Relaxed structures from a DFT study of N on C's site near the interface of SiO2 on the polar faces of 4H-SiC

They can include metastable forms and reference structures, such as a clean host or a free molecule. Learned potentials proposed many of the starting structures, and made any amorphous part.

A periodic cell (C90H8NO63Si120, net moment 1 μB), relaxed in r2SCAN:
282
Lattice="11.0972 0 0 -0.4268 11.089 0 -0.8096 0.6209 25.9901" pbc="T T T"
C 4.059 4.631 0.502
C 4.931 1.631 0.643
C 3.169 7.621 0.623
C 7.96 1.037 0.731
C 0.97 5.297 0.723
C 6.156 6.859 0.695
C 8.274 9.024 0.695
C 10.849 0.108 0.757
C 1.885 2.378 0.755
C 10.013 3.047 0.78
C 7.032 3.886 0.773
C 9.182 6.063 0.81
C 0.181 8.285 0.797
C 5.302 9.812 0.777
C 2.316 10.556 0.752
Si 3.625 2.894 1.229
Si 2.752 5.849 1.166
Si 6.594 2.171 1.342
Si 5.737 5.126 1.289
Si 7.852 7.317 1.346
Si 4.876 8.081 1.327
Si 1.894 8.814 1.336
Si 7.032 10.317 1.264
Si 1.458 0.657 1.373
Si 0.605 3.575 1.379
Si 8.737 4.313 1.385
Si -0.227 6.581 1.429
Si 9.981 9.495 1.37
Si 4.032 11.039 1.356
Si 9.632 1.361 1.49
C 2.75 5.838 3.123
C 6.593 2.147 3.231
C 3.619 2.894 3.159
C 5.728 5.107 3.191
C 7.875 7.315 3.229
C 4.878 8.068 3.212
C 1.903 8.801 3.226
C 7.033 10.308 3.187
C 4.033 11.032 3.237
C 1.467 0.665 3.256
C 9.601 1.384 3.326
C 0.619 3.605 3.259
C 8.735 4.351 3.26
C -0.223 6.567 3.284
C 9.999 9.517 3.253
Si 5.309 3.383 3.838
Si 2.341 4.12 3.819
Si 4.448 6.337 3.819
Si 1.495 7.068 3.846
Si 6.591 8.567 3.832
Si 6.17 0.425 3.855
Si 3.183 1.175 3.851
Si 0.209 1.892 3.917
Si 8.297 2.628 3.887
Si 10.445 4.84 3.888
Si 7.438 5.591 3.85
Si 9.581 7.8 3.884
Si 3.605 9.301 3.859
Si 0.618 10.022 3.875
Si 8.725 10.747 3.894
C 5.313 3.377 5.742
C 2.345 4.119 5.736
C 7.443 5.593 5.743
C 4.454 6.339 5.725
C 1.492 7.069 5.743
C 6.59 8.562 5.734
C 6.169 0.413 5.751
C 3.183 1.169 5.757
C 0.198 1.894 5.793
C 8.294 2.627 5.771
C 10.444 4.845 5.768
C 9.584 7.804 5.768
C 3.606 9.298 5.755
C 0.621 10.026 5.771
C 8.723 10.752 5.776
Si 1.479 0.666 6.402
Si 9.576 1.391 6.389
Si 6.582 2.134 6.377
Si 3.616 2.887 6.386
Si 0.64 3.624 6.385
Si 8.729 4.358 6.372
Si 5.731 5.11 6.36
Si 2.762 5.841 6.379
Si -0.217 6.575 6.372
Si 7.865 7.324 6.364
Si 4.885 8.062 6.369
Si 1.906 8.793 6.386
Si 10.01 9.528 6.398
Si 7.016 10.274 6.394
Si 4.035 11.02 6.38
C 8.733 4.356 8.248
C 5.729 5.113 8.243
C -0.212 6.58 8.249
C 7.863 7.332 8.241
C 1.478 0.671 8.293
C 9.572 1.391 8.263
C 6.575 2.126 8.274
C 3.623 2.88 8.301
C 0.648 3.624 8.265
C 2.759 5.84 8.276
C 4.886 8.062 8.265
C 1.907 8.795 8.278
C 10.011 9.536 8.282
C 7.014 10.281 8.287
C 4.032 11.015 8.286
Si 6.996 3.865 8.842
Si 9.162 6.113 8.835
Si 7.871 0.917 8.931
Si 4.882 1.635 8.909
Si 1.915 2.398 8.939
Si 10.04 3.106 8.86
Si 4.037 4.616 8.92
Si 1.054 5.346 8.916
Si 6.166 6.832 8.898
Si 3.189 7.564 8.92
Si 0.196 8.3 8.905
Si 8.297 9.047 8.909
Si 5.313 9.779 8.919
Si 2.324 10.52 8.912
Si -0.667 11.267 8.914
C 10.061 3.095 10.721
C 6.983 3.851 10.688
C 9.161 6.12 10.685
C 7.839 0.942 10.84
N 4.876 1.602 10.818
C 1.958 2.407 10.843
C 4.042 4.622 10.814
C 1.054 5.344 10.825
C 6.166 6.833 10.793
C 3.194 7.571 10.827
C 0.195 8.301 10.794
C 8.294 9.053 10.802
C 5.308 9.796 10.824
C 2.331 10.537 10.801
C -0.674 11.282 10.803
Si 8.737 4.352 11.121
Si 1.471 0.686 11.421
Si 5.768 5.078 11.415
Si -0.257 6.563 11.41
Si 7.881 7.302 11.401
Si 1.898 8.802 11.427
Si 10.013 9.549 11.407
Si 9.573 1.435 11.468
Si 6.569 2.219 11.499
Si 0.624 3.62 11.471
Si 2.763 5.843 11.464
Si 4.903 8.06 11.473
Si 7.02 10.289 11.453
Si 4.017 10.978 11.47
Si 3.663 2.942 11.552
C 8.732 4.336 12.847
C 1.476 0.678 13.275
C 5.818 5.096 13.288
C -0.284 6.538 13.31
C 7.904 7.276 13.294
C 1.878 8.804 13.3
C 10.015 9.563 13.275
C 7.02 10.282 13.34
C 9.587 1.454 13.436
C 6.62 2.168 13.408
C 0.561 3.629 13.417
C 2.783 5.862 13.37
C 4.919 8.063 13.415
C 4.024 11.008 13.377
C 3.566 2.921 13.486
Si 7.634 5.446 13.822
Si 8.355 2.873 13.915
Si 5.341 3.414 13.932
Si 10.194 4.797 13.868
Si 4.554 6.304 13.94
Si 1.422 7.077 13.909
Si 9.596 7.819 13.86
Si 0.614 10.048 13.897
Si 8.729 10.783 13.943
Si 6.175 0.431 13.982
Si 3.155 1.155 13.975
Si 0.226 1.878 14.001
Si 6.665 8.528 13.976
Si 3.556 9.223 14.032
Si 2.236 4.197 14.058
C 8.725 4.423 15.171
H 1.262 7.162 15.355
O 9.539 7.955 15.493
O 0.664 10.213 15.545
O 6.025 0.412 15.595
O 2.964 1.007 15.605
O 5.5 3.627 15.582
O 4.775 6.169 15.571
O 6.988 8.57 15.611
O 8.732 10.528 15.576
O 0.435 1.664 15.663
O 1.972 4.5 15.673
O 3.329 8.961 15.652
Si 8.486 9.016 16.145
Si 1.53 0.545 16.233
H 8.71 4.47 16.257
Si 5.177 4.904 16.519
H 10.39 1.752 17.095
Si 2.394 5.141 17.109
O 2.445 6.759 17.107
Si 3.081 8.255 17.112
Si 6.207 0.751 17.152
O 7.434 1.788 17.309
O 3.871 4.561 17.413
O 6.267 5.272 17.653
O 8.754 8.968 17.713
O 4.872 1.462 17.751
O 4.543 8.191 17.784
O 1.218 11.511 17.835
O 6.077 10.418 17.886
O 10.001 1.527 17.952
O 2.091 9.116 18.064
O 1.497 4.594 18.342
Si 8.592 2.155 18.379
O 8.714 3.776 18.516
Si 5.576 9.072 18.644
O 8.945 6.484 18.697
Si 8.388 7.99 18.943
Si 1.474 10.329 18.944
O 6.776 8.069 19.05
Si 4.546 2.218 19.152
Si 5.873 5.041 19.249
O 2.982 2.6 19.29
O 5.476 3.488 19.426
Si 8.693 5.08 19.481
O 0.059 10.015 19.648
Si 1.876 3.707 19.66
H 4.824 5.942 19.716
O 8.144 1.456 19.772
O 4.845 9.549 19.991
O 7.218 5.237 20.132
O 0.518 3.002 20.199
O 2.498 10.669 20.175
O 4.964 1.161 20.294
O 9.045 8.585 20.281
O 9.79 4.873 20.644
Si 4.052 10.764 20.675
Si 10.086 9.696 20.816
O 2.429 4.652 20.888
Si 8.659 1.17 21.272
Si -0.527 3.608 21.294
O 9.245 10.991 21.303
O 9.511 2.479 21.726
O 1.048 6.706 21.753
O -0.235 9.036 22.078
O 7.344 0.931 22.209
Si 1.643 5.253 22.178
O 4.51 10.67 22.229
O 0.397 4.227 22.498
Si 0.19 7.645 22.756
Si 5.618 11.523 23.067
O 9.962 6.801 23.201
O 2.523 5.516 23.513
O 5.221 1.572 23.835
O 1.137 7.92 24.048
O 8.832 4.46 24.097
O 4.101 3.7 24.22
O 9.768 2.032 24.314
O 5.078 5.987 24.309
O 3.934 8.179 24.266
O 6.676 8.243 24.275
O 2.389 10.115 24.332
O 8.707 10.375 24.329
O 6.158 10.65 24.303
O -0.002 11.234 24.329
O 2.619 1.582 24.363
Si 9.589 5.878 24.468
Si 3.674 5.176 24.605
Si 4.072 2.204 24.748
Si 5.32 7.51 24.816
Si 2.44 8.559 24.763
Si 7.314 9.669 24.831
Si 1.498 11.317 24.9
Si 9.631 11.625 24.882
Si 8.799 3.121 25.042
O 7.447 2.138 25.323
O -0.094 5.663 25.282
O 8.547 6.763 25.351
H 0.994 3.011 25.649
H 6.254 4.495 25.668
H -0.648 8.858 25.691
H 4.46 10.444 25.675

A periodic cell (C90H8NO63Si120, charge -1), relaxed in r2SCAN:
282
Lattice="11.0972 0 0 -0.4268 11.089 0 -0.8096 0.6209 25.9901" pbc="T T T"
C 4.064 4.624 0.501
C 4.936 1.624 0.642
C 3.173 7.614 0.621
C 7.965 1.031 0.729
C 0.975 5.291 0.722
C 6.16 6.852 0.693
C 8.278 9.017 0.691
C 10.854 0.101 0.754
C 1.89 2.372 0.753
C 10.019 3.041 0.777
C 7.037 3.879 0.77
C 9.187 6.056 0.807
C 0.186 8.278 0.794
C 5.307 9.805 0.775
C 2.321 10.549 0.751
Si 3.629 2.887 1.233
Si 2.757 5.841 1.17
Si 6.6 2.165 1.345
Si 5.742 5.118 1.292
Si 7.857 7.311 1.346
Si 4.88 8.075 1.329
Si 1.898 8.807 1.339
Si 7.037 10.31 1.266
Si 1.463 0.651 1.375
Si 0.611 3.569 1.381
Si 8.742 4.307 1.385
Si -0.222 6.575 1.43
Si 9.986 9.489 1.37
Si 4.037 11.032 1.358
Si 9.637 1.355 1.489
C 2.754 5.83 3.122
C 6.599 2.14 3.229
C 3.625 2.887 3.158
C 5.732 5.1 3.189
C 7.878 7.308 3.225
C 4.881 8.06 3.209
C 1.909 8.793 3.224
C 10.003 9.511 3.248
C 7.038 10.301 3.183
C 4.039 11.025 3.235
C 1.473 0.657 3.253
C 9.607 1.377 3.321
C 0.625 3.599 3.257
C 8.741 4.345 3.255
C -0.218 6.561 3.281
Si 5.314 3.375 3.844
Si 2.347 4.112 3.827
Si 4.452 6.329 3.823
Si 6.595 8.56 3.834
Si 6.175 0.418 3.859
Si 3.19 1.168 3.857
Si 0.215 1.885 3.919
Si 8.303 2.622 3.888
Si 10.45 4.833 3.891
Si 7.443 5.583 3.852
Si 1.501 7.06 3.851
Si 9.585 7.795 3.884
Si 3.61 9.295 3.864
Si 0.623 10.014 3.876
Si 8.731 10.741 3.895
C 6.175 0.406 5.747
C 5.318 3.368 5.742
C 2.353 4.109 5.739
C 7.447 5.585 5.738
C 4.457 6.331 5.722
C 1.497 7.061 5.742
C 6.592 8.555 5.73
C 3.19 1.161 5.757
C 0.206 1.887 5.788
C 8.303 2.622 5.765
C 10.448 4.839 5.765
C 9.586 7.799 5.76
C 3.611 9.292 5.754
C 0.625 10.017 5.765
C 8.729 10.746 5.772
Si 1.485 0.656 6.402
Si 9.586 1.387 6.391
Si 6.593 2.126 6.38
Si 3.624 2.876 6.408
Si 0.646 3.618 6.391
Si 8.733 4.351 6.377
Si 5.734 5.101 6.363
Si 2.767 5.832 6.391
Si -0.215 6.571 6.371
Si 7.868 7.317 6.364
Si 4.887 8.054 6.375
Si 1.911 8.786 6.393
Si 10.014 9.522 6.399
Si 7.02 10.267 6.396
Si 4.042 11.014 6.392
C 8.735 4.351 8.248
C 5.729 5.102 8.237
C -0.215 6.58 8.236
C 7.863 7.325 8.234
C 1.483 0.66 8.279
C 9.588 1.387 8.257
C 6.593 2.115 8.258
C 3.637 2.859 8.318
C 0.654 3.62 8.26
C 2.763 5.829 8.28
C 4.887 8.05 8.264
C 1.91 8.788 8.278
C 10.014 9.53 8.278
C 7.02 10.271 8.282
C 4.042 11.006 8.283
Si 6.994 3.851 8.839
Si 9.164 6.109 8.833
Si 7.89 0.908 8.921
Si 1.919 2.386 8.939
Si 10.05 3.104 8.875
Si 4.039 4.596 8.939
Si 1.049 5.347 8.919
Si 6.165 6.819 8.895
Si 3.187 7.552 8.939
Si 0.2 8.296 8.907
Si 8.301 9.037 8.906
Si 5.316 9.766 8.925
Si 2.334 10.518 8.915
Si -0.655 11.261 8.914
Si 4.916 1.617 8.961
N 5.063 1.47 10.745
C 10.057 3.107 10.726
C 6.961 3.822 10.687
C 9.148 6.116 10.679
C 7.903 0.912 10.825
C 1.871 2.373 10.806
C 4.055 4.646 10.812
C 1.018 5.377 10.801
C 6.165 6.816 10.788
C 3.18 7.563 10.834
C 0.194 8.307 10.795
C 8.3 9.037 10.798
C 5.321 9.757 10.823
C 2.351 10.545 10.799
C -0.658 11.271 10.803
Si 8.727 4.339 11.109
Si 1.481 0.68 11.419
Si 6.594 2.127 11.413
Si 5.758 5.079 11.399
Si -0.269 6.568 11.404
Si 7.873 7.294 11.396
Si 1.908 8.806 11.422
Si 10.014 9.547 11.403
Si 7.027 10.271 11.439
Si 4.057 11.006 11.439
Si 9.606 1.438 11.456
Si 0.67 3.662 11.521
Si 2.722 5.793 11.519
Si 4.89 8.04 11.465
Si 3.148 3.325 11.775
C 8.712 4.352 12.833
C 1.469 0.695 13.281
C 6.59 2.171 13.343
C 5.788 5.085 13.278
C -0.298 6.543 13.314
C 7.886 7.276 13.294
C 1.867 8.823 13.295
C 10.005 9.565 13.274
C 7.015 10.284 13.33
C 9.571 1.456 13.438
C 2.774 5.932 13.427
C 4.917 8.067 13.408
C 4.024 11.006 13.362
C 0.501 3.637 13.463
C 3.582 2.921 13.586
Si 7.603 5.442 13.807
Si 6.161 0.437 13.949
Si 8.332 2.883 13.868
Si 10.161 4.797 13.878
Si 4.536 6.32 13.944
Si 1.405 7.109 13.931
Si 9.583 7.82 13.858
Si 0.606 10.06 13.891
Si 8.72 10.787 13.931
Si 3.166 1.154 13.976
Si 0.206 1.892 14.015
Si 5.337 3.409 13.975
Si 2.212 4.227 13.988
Si 6.651 8.536 13.966
Si 3.552 9.231 14.012
C 8.662 4.415 15.156
H 1.195 7.234 15.371
O 9.518 7.957 15.493
O 0.642 10.203 15.545
O 6.05 0.454 15.572
O 2.962 0.969 15.608
O 5.559 3.632 15.608
O 4.817 6.181 15.571
O 6.972 8.582 15.606
O 3.335 8.977 15.643
O 8.721 10.536 15.571
O 0.426 1.655 15.678
O 1.921 4.534 15.654
Si 8.472 9.025 16.134
Si 1.523 0.532 16.226
H 8.627 4.445 16.242
Si 5.186 4.915 16.521
Si 6.212 0.767 17.131
H 10.403 1.751 17.098
Si 2.382 5.147 17.069
O 2.46 6.767 17.095
Si 3.085 8.261 17.092
O 7.439 1.801 17.313
O 3.862 4.559 17.382
O 4.878 1.472 17.745
O 6.258 5.291 17.673
O 8.745 8.978 17.707
O 4.547 8.201 17.774
O 1.209 11.506 17.835
O 6.076 10.43 17.863
O 10.009 1.548 17.96
O 2.102 9.115 18.064
O 1.505 4.62 18.337
Si 8.595 2.165 18.38
O 8.706 3.785 18.532
Si 5.575 9.088 18.625
O 8.935 6.494 18.703
Si 8.381 8.003 18.936
Si 1.477 10.326 18.936
Si 4.541 2.23 19.141
O 6.771 8.086 19.052
O 2.977 2.61 19.277
Si 5.862 5.054 19.26
O 5.468 3.499 19.43
Si 8.681 5.092 19.489
Si 1.877 3.726 19.642
O 0.065 10.006 19.649
H 4.811 5.948 19.736
O 8.148 1.457 19.772
O 4.848 9.571 19.973
O 7.208 5.248 20.146
O 0.517 3.025 20.186
O 2.495 10.674 20.175
O 4.952 1.178 20.293
O 9.039 8.595 20.278
O 9.78 4.887 20.653
Si 4.05 10.777 20.665
Si 10.088 9.696 20.813
O 2.436 4.654 20.885
Si 8.666 1.174 21.268
Si -0.527 3.619 21.286
O 9.255 10.996 21.304
O 9.519 2.484 21.72
O 1.054 6.706 21.752
O -0.239 9.031 22.077
O 7.351 0.935 22.208
Si 1.65 5.253 22.174
O 4.516 10.675 22.218
O 0.401 4.23 22.493
Si 0.192 7.642 22.755
Si 5.623 11.523 23.061
O 9.966 6.795 23.2
O 2.528 5.513 23.512
O 5.226 1.569 23.834
O 1.14 7.918 24.045
O 8.839 4.453 24.093
O 4.1 3.693 24.217
O 9.773 2.025 24.31
O 5.081 5.98 24.306
O 3.937 8.171 24.263
O 6.678 8.238 24.273
O 2.393 10.108 24.33
O 8.71 10.37 24.325
O 6.162 10.643 24.293
O 0.004 11.227 24.327
O 2.625 1.573 24.361
Si 9.595 5.871 24.467
Si 3.677 5.17 24.607
Si 4.076 2.198 24.75
Si 5.323 7.503 24.817
Si 2.444 8.552 24.765
Si 7.317 9.664 24.83
Si 1.503 11.309 24.901
Si 9.637 11.618 24.882
Si 8.806 3.115 25.041
O 7.453 2.132 25.319
O -0.088 5.659 25.279
O 8.55 6.755 25.347
H 0.999 3.005 25.648
H 6.258 4.487 25.665
H -0.642 8.851 25.689
H 4.465 10.438 25.672

A periodic cell (C90H8NO63Si120, charge -1), relaxed in r2SCAN:
282
Lattice="11.0972 0 0 -0.4268 11.089 0 -0.8096 0.6209 25.9901" pbc="T T T"
C 4.06 4.64 0.497
C 4.932 1.639 0.639
C 3.169 7.631 0.62
C 7.959 1.047 0.728
C 1.884 2.387 0.75
C 0.971 5.307 0.719
C 6.156 6.869 0.694
C 8.274 9.033 0.695
C 10.85 0.117 0.756
C 10.012 3.058 0.776
C 7.031 3.895 0.77
C 9.182 6.072 0.806
C 0.183 8.295 0.794
C 5.302 9.822 0.775
C 2.317 10.566 0.75
Si 3.625 2.903 1.228
Si 2.753 5.858 1.166
Si 6.595 2.181 1.344
Si 5.737 5.135 1.29
Si 7.853 7.327 1.347
Si 4.875 8.092 1.33
Si 1.895 8.824 1.339
Si 7.031 10.327 1.267
Si 1.458 0.667 1.375
Si 0.604 3.584 1.377
Si 8.736 4.323 1.385
Si -0.226 6.591 1.429
Si 9.982 9.504 1.373
Si 4.033 11.048 1.358
Si 9.631 1.371 1.488
C 2.749 5.849 3.117
C 6.593 2.158 3.228
C 3.619 2.904 3.153
C 5.727 5.118 3.187
C 7.874 7.325 3.226
C 4.876 8.08 3.211
C 1.905 8.812 3.225
C 9.999 9.526 3.25
C 7.033 10.319 3.185
C 4.034 11.043 3.234
C 1.468 0.674 3.252
C 9.6 1.394 3.32
C 0.617 3.615 3.251
C 8.734 4.362 3.254
C -0.223 6.578 3.279
Si 5.308 3.394 3.84
Si 2.339 4.13 3.816
Si 4.447 6.348 3.821
Si 1.495 7.079 3.848
Si 6.59 8.577 3.835
Si 6.169 0.436 3.861
Si 3.184 1.184 3.856
Si 0.208 1.902 3.915
Si 8.297 2.639 3.887
Si 10.445 4.851 3.888
Si 7.437 5.601 3.852
Si 9.58 7.81 3.887
Si 3.606 9.316 3.869
Si 0.618 10.032 3.878
Si 8.726 10.757 3.894
C 5.311 3.389 5.737
C 2.341 4.13 5.722
C 7.441 5.603 5.739
C 4.452 6.352 5.72
C 1.492 7.082 5.739
C 6.588 8.572 5.729
C 6.168 0.426 5.751
C 3.183 1.18 5.756
C 0.198 1.904 5.784
C 8.295 2.639 5.764
C 10.443 4.857 5.762
C 9.583 7.814 5.765
C 3.607 9.317 5.762
C 0.62 10.036 5.767
C 8.726 10.761 5.769
Si 1.478 0.675 6.402
Si 9.578 1.401 6.386
Si 6.583 2.147 6.38
Si 3.611 2.9 6.387
Si 0.639 3.635 6.379
Si 8.728 4.37 6.373
Si 5.727 5.122 6.363
Si 2.76 5.849 6.377
Si -0.216 6.587 6.375
Si 7.862 7.335 6.368
Si 4.883 8.075 6.379
Si 1.906 8.806 6.397
Si 10.011 9.538 6.403
Si 7.017 10.284 6.393
Si 4.037 11.041 6.41
C 8.733 4.37 8.243
C 5.724 5.126 8.239
C -0.212 6.591 8.245
C 7.859 7.342 8.238
C 1.475 0.677 8.282
C 9.575 1.399 8.253
C 6.58 2.142 8.26
C 3.611 2.897 8.283
C 0.643 3.634 8.253
C 2.754 5.847 8.261
C 4.883 8.078 8.263
C 1.908 8.809 8.277
C 10.012 9.542 8.282
C 7.017 10.288 8.272
C 4.038 11.052 8.317
Si 6.994 3.878 8.839
Si 9.162 6.128 8.834
Si 7.869 0.923 8.911
Si 1.909 2.403 8.921
Si 10.039 3.114 8.851
Si 4.031 4.626 8.918
Si 1.052 5.354 8.913
Si 6.157 6.847 8.914
Si 3.183 7.567 8.92
Si 0.203 8.309 8.924
Si 8.296 9.055 8.911
Si 5.313 9.8 8.933
Si 2.329 10.536 8.932
Si -0.666 11.273 8.914
Si 4.887 1.693 8.964
C 10.056 3.098 10.71
C 6.998 3.872 10.684
C 9.159 6.13 10.679
C 7.846 0.938 10.816
N 4.933 1.884 10.754
C 1.933 2.405 10.823
C 4.035 4.626 10.82
C 1.044 5.34 10.82
C 6.148 6.845 10.798
C 3.171 7.53 10.796
C 0.199 8.294 10.805
C 8.297 9.056 10.801
C 5.36 9.781 10.796
C 2.271 10.532 10.79
C -0.68 11.284 10.803
Si 8.738 4.369 11.102
Si 1.47 0.678 11.42
Si 6.577 2.191 11.409
Si 5.771 5.118 11.389
Si -0.259 6.571 11.403
Si 7.861 7.309 11.394
Si 10.02 9.539 11.403
Si 7.013 10.286 11.443
Si 9.569 1.432 11.452
Si 3.634 2.909 11.46
Si 0.614 3.62 11.457
Si 2.758 5.845 11.454
Si 4.817 8.118 11.528
Si 1.953 8.797 11.476
Si 3.876 10.411 11.729
C 8.734 4.337 12.825
C 1.468 0.671 13.28
C 6.592 2.168 13.336
C 5.812 5.07 13.275
C -0.298 6.519 13.309
C 7.9 7.269 13.296
C 1.817 8.766 13.347
C 10 9.561 13.274
C 7.007 10.275 13.334
C 9.57 1.451 13.428
C 3.592 2.908 13.417
C 0.562 3.618 13.413
C 2.777 5.853 13.366
C 4.94 8.016 13.46
C 4.011 10.993 13.503
Si 7.628 5.436 13.799
Si 8.336 2.872 13.86
Si 5.341 3.4 13.943
Si 10.186 4.784 13.854
Si 4.556 6.283 13.944
Si 1.398 7.052 13.929
Si 9.594 7.813 13.853
Si 0.6 10.031 13.911
Si 8.714 10.775 13.93
Si 6.157 0.43 13.964
Si 3.16 1.152 13.971
Si 0.213 1.868 13.998
Si 2.254 4.184 14.024
Si 6.657 8.512 13.985
Si 3.541 9.185 13.982
C 8.698 4.389 15.147
H 1.241 7.061 15.379
O 9.547 7.952 15.489
O 6.121 0.467 15.588
O 2.931 1.087 15.609
O 5.501 3.576 15.586
O 4.766 6.108 15.58
O 6.999 8.57 15.622
O 3.3 8.876 15.644
O 0.661 10.227 15.559
O 8.737 10.531 15.569
O 0.397 1.663 15.669
O 2.034 4.434 15.659
Si 8.499 9.019 16.136
Si 1.521 0.563 16.23
H 8.671 4.42 16.233
Si 5.182 4.856 16.524
Si 6.228 0.759 17.149
H 10.388 1.727 17.086
Si 2.415 5.089 17.099
O 2.454 6.703 17.139
Si 3.07 8.214 17.1
O 7.442 1.806 17.348
O 3.889 4.51 17.438
O 6.284 5.224 17.648
O 8.777 8.975 17.707
O 4.885 1.462 17.75
O 4.53 8.175 17.797
O 1.233 11.502 17.835
O 6.071 10.414 17.876
O 10.017 1.524 17.959
O 2.075 9.074 18.066
O 1.5 4.531 18.32
Si 8.616 2.16 18.393
O 8.752 3.781 18.527
Si 5.577 9.06 18.626
O 8.966 6.492 18.707
Si 8.399 7.999 18.932
Si 1.485 10.308 18.928
O 6.787 8.061 19.022
Si 4.56 2.204 19.157
Si 5.888 5.021 19.245
O 2.995 2.575 19.32
O 5.488 3.472 19.454
Si 8.712 5.086 19.485
Si 1.88 3.683 19.658
H 4.844 5.933 19.703
O 0.069 10.019 19.652
O 8.168 1.465 19.789
O 4.879 9.533 19.996
O 7.233 5.231 20.128
O 0.522 2.989 20.213
O 2.519 10.643 20.159
O 4.983 1.14 20.292
O 9.04 8.602 20.278
O 9.803 4.878 20.656
Si 4.068 10.743 20.667
Si 10.093 9.701 20.813
O 2.425 4.652 20.873
Si 8.671 1.174 21.287
Si -0.519 3.608 21.303
O 9.261 10.997 21.318
O 9.517 2.486 21.746
O 1.052 6.706 21.75
O -0.232 9.034 22.075
O 7.35 0.931 22.215
Si 1.651 5.254 22.17
O 4.519 10.658 22.226
O 0.41 4.228 22.504
Si 0.195 7.645 22.753
Si 5.618 11.523 23.064
O 9.965 6.804 23.197
O 2.536 5.52 23.501
O 5.214 1.573 23.822
O 1.143 7.922 24.043
O 8.833 4.467 24.092
O 4.109 3.706 24.218
O 9.767 2.04 24.317
O 5.081 5.997 24.306
O 3.935 8.188 24.264
O 6.676 8.254 24.274
O 2.384 10.122 24.328
O 8.706 10.384 24.328
O 6.157 10.66 24.307
O -0.002 11.244 24.327
O 2.619 1.59 24.36
Si 9.59 5.884 24.466
Si 3.68 5.183 24.604
Si 4.074 2.21 24.746
Si 5.32 7.52 24.818
Si 2.44 8.567 24.764
Si 7.314 9.678 24.835
Si 1.498 11.326 24.9
Si 9.632 11.633 24.885
Si 8.797 3.13 25.041
O 7.442 2.151 25.317
O -0.093 5.673 25.278
O 8.547 6.77 25.346
H 0.993 3.019 25.645
H 6.254 4.503 25.665
H -0.645 8.87 25.689
H 4.46 10.454 25.673
